Relaxed structures from a DFT study of interstitial H near the interface of amorphous Al2O3 on monolayer WSe2

They can include metastable forms and reference structures, such as a clean host or a free molecule. Learned potentials proposed many of the starting structures, and made any amorphous part.

A periodic cell (Al128H17O200Se64W32, charge -1), relaxed in HSE06+D3(BJ):
441
Lattice="13.1978 11.4296 0 -13.1978 11.4296 0 0 0 19.3007" pbc="T T T"
Se 0.834 0.997 1.631
Se 2.465 3.843 1.623
Se -4.141 3.87 1.639
Se -5.777 6.701 1.588
Se -2.487 6.727 1.64
Se 0.801 6.705 1.621
Se 4.112 6.683 1.579
Se 7.421 6.691 1.592
Se -10.742 9.587 1.577
Se -7.44 9.589 1.575
Se -4.133 9.578 1.596
Se -0.848 9.583 1.608
Se 2.449 9.571 1.577
Se 5.758 9.572 1.559
Se 9.071 9.574 1.585
Se -5.786 12.444 1.614
Se -2.491 12.438 1.638
Se 0.816 12.421 1.634
Se 4.103 12.434 1.585
Se 7.418 12.442 1.588
Se 10.717 12.438 1.629
Se -9.072 12.455 1.62
Se -7.437 15.272 1.627
Se 2.45 15.28 1.603
Se 5.761 15.279 1.6
Se 0.799 18.146 1.617
Se 4.11 18.127 1.571
Se -2.487 18.157 1.64
Se -0.839 21.017 1.605
Se -0.843 3.88 1.668
Se -4.146 15.295 1.651
Se -0.853 15.315 1.669
W -9.091 8.609 3.214
W -5.798 8.614 3.227
W 0.81 8.628 3.25
W 4.109 8.605 3.208
W 7.403 8.614 3.218
W 2.474 11.468 3.249
W 5.759 11.478 3.225
W 9.05 11.474 3.249
W 2.471 17.185 3.247
W 5.76 17.191 3.242
W -2.499 2.909 3.29
W 0.822 2.907 3.293
W -4.144 5.77 3.279
W -0.848 5.775 3.299
W 2.472 5.753 3.259
W 5.764 5.761 3.257
W -2.491 8.63 3.271
W -10.711 11.477 3.257
W -7.438 11.484 3.261
W -4.15 11.474 3.267
W -0.838 11.475 3.279
W 12.367 11.478 3.275
W -9.087 14.337 3.295
W -5.79 14.335 3.291
W -2.499 14.339 3.299
W 0.819 14.337 3.283
W 4.104 14.333 3.252
W 7.405 14.332 3.265
W -4.14 17.201 3.285
W -0.844 17.211 3.299
W -2.488 20.062 3.267
W 0.816 20.064 3.251
Se 0.832 0.99 4.916
Se -4.158 3.857 4.935
Se -0.841 3.858 4.947
Se 2.463 3.867 4.947
Se -5.807 6.728 4.904
Se -2.502 6.736 4.939
Se 0.83 6.725 4.9
Se 4.119 6.722 4.891
Se 7.398 6.739 4.907
Se -10.709 9.556 4.886
Se -7.459 9.556 4.872
Se -4.171 9.555 4.89
Se -0.833 9.573 4.92
Se 2.488 9.552 4.878
Se 5.743 9.566 4.856
Se 9.027 9.562 4.88
Se -9.077 12.421 4.935
Se -5.795 12.419 4.929
Se -2.504 12.416 4.929
Se 0.83 12.42 4.911
Se 4.123 12.422 4.898
Se 7.395 12.418 4.901
Se 10.691 12.415 4.918
Se -7.438 15.301 4.937
Se -4.148 15.294 4.949
Se -0.833 15.292 4.946
Se 2.472 15.291 4.924
Se 5.751 15.29 4.907
Se 4.117 18.145 4.885
Se -2.496 18.173 4.94
Se 0.837 18.157 4.9
Se -0.831 21.007 4.917
H 1.384 7.433 7.052
H 1.709 11.125 7.111
H -11.473 11.162 7.144
H 1.429 18.932 7.074
H -3.658 6.246 7.452
H -3.665 17.681 7.459
O -0.853 12.023 7.697
O 12.349 12.034 7.705
H -5.765 8.517 7.755
H 7.439 8.495 7.76
O 6.961 9.336 7.805
O -6.243 9.357 7.813
O -3.486 10.276 7.785
O 9.715 10.286 7.781
O 1.477 10.527 7.826
O -11.708 10.555 7.85
O 1.398 13.671 7.925
O 1.405 2.246 7.955
O -3.751 5.436 7.951
O 1.322 7.585 8.007
O -3.75 16.866 7.95
O 1.336 19.053 8.029
O -6.349 6.106 8.137
O 6.857 6.101 8.145
O 4.214 7.489 8.124
Al -2.566 11.83 8.073
Al 10.634 11.843 8.078
O 4.204 18.938 8.143
O -4.093 12.566 8.226
O 9.102 12.572 8.227
O 6.611 11.866 8.299
O -6.141 14.805 8.329
O 7.06 14.812 8.321
O -1.176 17.458 8.347
O -1.537 3.246 8.374
O -1.181 6.017 8.353
O -1.063 8.967 8.369
Al -5.167 10.886 8.387
Al 8.031 10.882 8.373
O -6.58 11.886 8.351
O -8.92 13.354 8.427
O 4.281 13.357 8.398
O -1.531 14.685 8.352
O -1.059 20.41 8.363
Al -0.223 2.184 8.486
O 4.381 4.718 8.545
Al -7.889 8.933 8.516
Al 5.312 8.919 8.5
Al -0.229 13.61 8.46
O 4.378 16.151 8.53
O -8.97 10.307 8.636
O 4.224 10.292 8.607
Al -0.195 10.561 8.6
Al -0.191 22.004 8.607
Al -7.833 14.716 8.721
Al 5.366 14.72 8.705
Al -0.328 18.83 8.745
Al -2.286 4.748 8.845
Al -5.27 4.954 8.819
Al -0.331 7.386 8.753
Al -2.279 16.184 8.834
Al -5.264 16.373 8.823
Al 5.357 6.287 8.899
Al 5.35 17.725 8.893
Al -8.145 11.844 9.023
Al 5.052 11.835 8.978
Al 2.726 7.308 9.057
Al -2.63 9.445 9.074
Al 10.571 9.453 9.069
Al -10.59 13.439 9.116
Al 2.608 13.439 9.079
Al -4.95 13.753 9.112
Al 8.252 13.766 9.11
Al 2.729 18.778 9.101
Al -10.75 10.292 9.399
Al 2.448 10.271 9.365
O -3.899 3.705 9.543
O -3.896 15.125 9.535
O -1.84 11.026 9.655
O 11.352 11.034 9.656
O -7.266 7.996 9.828
O 5.926 7.997 9.825
O 2.313 5.833 9.89
O -3.432 8.2 9.903
O 2.311 17.279 9.889
O -3.444 19.635 9.882
O 0.727 10.072 10.031
O 2.699 11.901 10.011
O 0.72 21.511 10.043
O -4.831 10.464 10.11
O 8.351 10.467 10.103
O -10.494 11.909 10.061
O -0.045 1.721 10.248
Al 3.603 4.597 10.219
O 2.881 8.664 10.209
O -0.051 13.155 10.226
Al 3.594 16.032 10.196
O 2.897 20.13 10.258
O 2.462 14.609 10.427
O 2.471 3.179 10.462
O 0.125 7.399 10.493
O -7.928 14.795 10.539
O 5.268 14.794 10.524
O 0.118 18.841 10.486
O 7.715 13.149 10.633
O -2.572 16.922 10.65
O 4.908 17.328 10.643
O -5.619 5.009 10.662
O -2.57 5.493 10.661
O 4.916 5.901 10.651
O 5.086 12.039 10.72
O -5.454 13.147 10.653
O -5.616 16.424 10.666
O -8.113 12.051 10.766
Al -4.67 8.949 11.139
Al 8.511 8.943 11.115
Al 0.998 17.388 11.138
Al -3.985 4.434 11.246
Al 1.01 5.944 11.151
Al -1.244 12.136 11.151
Al 11.936 12.144 11.159
Al -3.98 15.85 11.24
O 0.05 4.428 11.28
Al -2.516 7.235 11.3
O 0.042 15.867 11.256
Al -2.528 18.667 11.283
Al -0.018 9.186 11.381
Al 8.539 11.695 11.44
Al -0.027 20.622 11.387
Al 0.907 2.766 11.54
Al -7.464 7.639 11.499
Al 5.737 7.629 11.497
Al -4.629 11.684 11.455
Al 6.131 13.219 11.535
Al 0.886 14.211 11.496
O -2.956 12.35 11.649
O 10.212 12.348 11.639
Al -7.033 13.208 11.554
Al -7.192 16.15 11.596
Al 6.001 16.156 11.582
O -1.733 8.827 11.718
Al -9.691 12.04 11.72
Al 3.508 12.016 11.655
O -1.753 20.262 11.699
O -4.127 7.439 11.991
Al 2.988 8.656 11.998
O -6.307 8.905 12.017
O 6.882 8.905 12.012
O -4.145 18.858 11.964
Al 3.005 20.16 12.062
O -2.786 3.461 12.163
Al -1.487 4.691 12.182
O -0.567 10.812 12.235
O -2.767 14.889 12.153
Al -1.486 16.135 12.17
O -0.601 22.24 12.245
O 3.596 10.338 12.392
O 2.015 6.152 12.515
O 1.308 8.837 12.544
O -4.107 10.082 12.466
O 9.056 10.066 12.474
O -9.606 10.389 12.495
O 7.044 11.846 12.54
O 1.861 12.4 12.538
O 1.98 17.58 12.514
O 1.298 20.278 12.547
O -0.69 1.814 12.642
O -6.782 6.335 12.635
O 6.427 6.335 12.635
O -8.832 7.769 12.619
O 4.367 7.768 12.621
O -6.131 11.832 12.552
O -11.354 12.423 12.58
O -0.645 13.257 12.635
O -6.613 14.68 12.639
O 6.584 14.69 12.629
O -1.545 6.441 12.664
O -1.56 17.881 12.652
O 4.29 13.29 12.785
O -8.926 13.283 12.86
O 4.519 4.74 13.002
O 4.504 16.163 12.995
O 1.771 3.427 13.093
O -4.488 5.091 13.114
Al -2.372 9.977 13.068
Al 10.819 9.987 13.056
O 1.774 14.848 13.055
O -4.479 16.505 13.112
Al -5.127 6.731 13.155
Al -2.613 13.338 13.208
Al 10.569 13.332 13.214
Al -5.114 18.145 13.151
Al 0.288 0.491 13.481
Al 0.308 11.913 13.466
Al -5.922 9.645 13.614
Al 7.362 9.626 13.587
Al 2.633 5.047 13.742
Al 2.62 16.49 13.71
O -1.001 4.253 13.836
Al 4.984 6.436 13.791
O -4.468 13.613 13.76
O 8.707 13.615 13.77
O -0.984 15.698 13.821
Al 4.974 17.874 13.788
Al 2.723 13.364 13.873
Al -8.029 14.611 13.91
Al 5.179 14.618 13.89
Al -5.276 15.164 13.872
Al 7.923 15.176 13.869
O -2.378 11.49 14.035
O 10.749 11.499 14.02
Al -10.483 13.331 13.999
Al 3.931 10.364 14.121
Al -5.684 12.411 14.134
Al 7.488 12.413 14.126
Al -1.404 7.044 14.289
O -5.349 8.017 14.339
O 7.89 8.014 14.331
Al 1.169 8.949 14.28
Al -9.3 10.445 14.26
Al -1.412 18.486 14.277
Al 1.155 20.384 14.286
Al 0.47 3.546 14.388
O -2.233 8.665 14.368
Al 0.469 14.951 14.366
O -2.24 20.107 14.359
O 5.556 9.944 14.604
O -7.613 9.974 14.562
O 0.486 10.527 14.691
O 0.441 21.947 14.676
O 0.86 1.844 14.839
O 3.571 6.161 14.83
O -10.34 9.057 14.799
O 2.866 9.087 14.826
O -5.263 10.849 14.77
O 7.896 10.851 14.769
O 3.316 11.871 14.849
O 0.929 13.266 14.845
O -6.652 15.731 14.84
O 6.534 15.724 14.833
O 3.561 17.571 14.81
O 3.636 3.25 14.944
O 0.196 7.631 14.933
O -7.039 13.236 14.904
O 6.121 13.223 14.905
O 3.646 14.612 14.926
O 0.187 19.048 14.922
O -2.246 2.3 14.983
O 1.38 4.906 15.046
O -9.912 11.913 15.04
O -2.212 13.733 14.961
O 1.406 16.294 15.036
Al -1.997 4.039 15.326
Al -1.992 15.476 15.308
O 5.841 6.96 15.42
O -2.108 5.924 15.475
O -7.384 6.942 15.454
O -2.11 17.36 15.46
Al 10.573 12.046 15.7
Al -2.556 12.062 15.711
O -3.801 4.164 15.909
O -3.775 15.591 15.914
Al -5.647 7.624 16.075
Al 7.554 7.622 16.065
Al -2.642 8.926 16.105
Al -2.648 20.358 16.102
O -0.402 15.016 16.235
O -0.398 3.591 16.26
Al 4.415 6.426 16.33
Al -7.407 10.142 16.345
Al 4.37 17.821 16.328
Al 5.743 10.128 16.375
O -4.219 12.616 16.389
O 8.913 12.609 16.386
O -3.796 7.684 16.503
O 9.879 10.446 16.512
O -3.268 10.46 16.523
Al 0.189 10.556 16.513
Al -4.955 10.901 16.52
Al 8.198 10.883 16.52
O -0.956 11.931 16.525
O 12.142 11.888 16.505
Al -6.561 16.107 16.542
Al 6.609 16.116 16.532
O -3.799 19.118 16.503
Al 0.169 21.991 16.506
Al 0.157 1.781 16.606
Al -10.182 8.897 16.616
Al 3.02 8.948 16.638
Al 3.199 11.938 16.616
Al 0.267 13.264 16.643
Al 3.654 3.502 16.72
Al 0.898 4.811 16.729
Al -3.558 5.914 16.658
Al -7.116 13.192 16.678
Al 6.065 13.179 16.673
Al 3.607 14.894 16.686
Al 0.88 16.226 16.703
Al -3.549 17.349 16.656
Al 0.17 19.215 16.744
Al 0.172 7.793 16.753
O -6.004 9.21 16.795
O 7.16 9.203 16.8
O -9.082 10.249 16.831
O -5.445 5.965 16.856
O -1.052 9.06 16.87
O 4.05 10.377 16.941
O -5.43 17.398 16.85
O -1.068 20.468 16.875
O 1.326 20.572 16.943
O 4.889 4.818 16.988
O 1.335 9.153 16.981
O -6.588 11.575 17.045
O -11.843 11.903 17.002
Al -10.023 11.893 17.049
Al -4.22 14.235 16.996
Al 8.941 14.233 16.983
O 4.841 16.192 16.97
O 6.565 11.563 17.061
O 1.499 11.916 17.062
O 4.315 13.286 17.132
O -8.804 13.378 17.149
O -6.016 14.521 17.23
O 7.133 14.52 17.227
O 3.758 7.608 17.333
O 2.027 15.05 17.346
O 3.615 18.924 17.339
O 2.106 3.759 17.406
O 0.343 17.675 17.446
O 0.339 6.264 17.462
O -2.729 16.908 18.149
O -3.029 2.853 18.217
O -2.746 5.468 18.153
H -1.835 5.772 18.202
O -2.968 14.286 18.215
H -1.82 17.218 18.195
H -1.484 2.336 18.342
H -1.423 13.781 18.337
O -0.499 2.113 18.377
H -2.844 3.809 18.383
O -0.43 13.579 18.388
H -2.794 15.244 18.38
H -10.006 11.683 18.654
H -0.076 2.806 18.893
H -0.035 14.276 18.922
